First-principles data

gaseous Mn(OH)(hfac)⁻ (quintet, anion of: (hexafluoroacetylacetonato)(hydroxo)manganese) was studied in ωB97X-D3(BJ), where its Hirshfeld charge on the Mn atom equals 0.47 e, its Hirshfeld charge on the hydroxo ligand equals -0.38 e, its Hirshfeld charge on the hexafluoroacetylacetonato ligand equals -1.09 e, its Hirshfeld spin population on the Mn atom equals 4.60, its Hirshfeld spin population on the hydroxo ligand equals 0.12 and its Hirshfeld spin population on the hexafluoroacetylacetonato ligand equals -0.72.